Calculations on monoclinic AuCuRb2Se2 (space group No. 12) with PET-OMAD-S (machine-learned potential) yield a frequency of the lowest Γ-point optical mode (negative values denote imaginary frequencies) of 28.67 cm^-1.
With DFT (PBEsol), we obtain for wurtzite CdS (space group No. 186) (uniaxial strain ∥ [1-100]: -0.5%) a frequency of the lowest Γ-point optical mode (negative values denote imaginary frequencies) of 43.22 cm^-1, an average κ_L at 300 K of 13.66 W/mK, a lattice thermal conductivity perpendicular to the c axis at 300 K of 13.44 W/mK, a c-axis lattice thermal conductivity at 300 K of 14.12 W/mK and a directionally averaged lattice thermal conductivity at 300 K without isotope scattering of 14.39 W/mK. Measurements on unstrained CdS (P63mc) find a thermal conductivity of 15.9 W/(m K) (287 K). Measurements on unstrained CdS (greenockite, P63mc) find a thermal conductivity of 14 W/(m K) (in the basal plane). Measurements on unstrained CdS (wurtzite, P63mc) find a thermal conductivity of 0.2 W/(cm K) (along c).
With r2SCAN+D3(BJ), we obtain for GaAlIn2SbAs3 (space group Pmm2) (remark: doubtful: it includes the strain energy of another functional's geometry) a ΔH_f of -0.4 eV/atom.
Calculations on CaHfNbIr2 (space group I-4m2) (on the lattice of CaTiNbIr2) with vdW-DF-C09 yield a near-Fermi-level density of states (DOS, window half-width ≈ 0.2 eV) of 0.522 states/eV per atom.
Calculations on cubic AgCd2Sc (space group No. 225) ((111) biaxial strain, ε = +0.8%) with DFT (PBEsol) yield an average volume per atom of 19 A^3/atom.
Calculations on orthorhombic AlGa3P2Sb2 (space group No. 35) with PET-OMAD-S (machine-learned potential) yield a ΔH_f of -0.2 eV/atom.
With DFT (PBEsol), we obtain for FeB-type SiTi (space group No. 62) ((001) biaxial strain, ε = -0.5%) an average volume per atom of 14 A^3/atom.
Calculations on tetragonal GeSi3Ta8 (space group No. 89) with OFR2 yield a near-Fermi-level density of states (DOS, window half-width ≈ 0.4 eV) of 0.585 states/eV per atom.